## ZnBeSeTe in P3m1
PET-OMat-S (machine-learned potential) results
volume: 23.2 Å³/atom

## Ca2H3PO6 in P-62m
DFT (LDA) results
volume: 9.7 Å³/atom